Computed values

PdAuSn4Sb4 in C222, #21, +1.2% uniaxial strain along [010]
functional: PBEsol
longest distance from Au to its first shell of neighbours: 2.910 Å
mean transverse strain: -0.347 %

CoAuGe2 in Pmn21
functional: PBE
longest distance from Au to its first shell of neighbours: 3.097 Å

Au2AgSn in Amm2, #38, +3% uniaxial strain along [001]
functional: PBEsol
longest distance from Au to its first shell of neighbours: 3.177 Å
mean transverse strain: -1.222 %

AuIn4 in C2/m, -1.6% uniaxial strain along [010]
functional: PBEsol
longest distance from Au to its first shell of neighbours: 2.808 Å
mean transverse strain: 0.535 %